Calculated properties

DFT (PBEsol) gives ordered Hf2.5Zr0.5ZnO (Amm2, #38) (pressure: 8 GPa) a mean atomic volume of 15 Å³ per atom. MACE-MPA-0 (machine-learned potential) gives Ga6NiSr (P4/mmm, #123) a mean atomic volume of 19 Å³ per atom.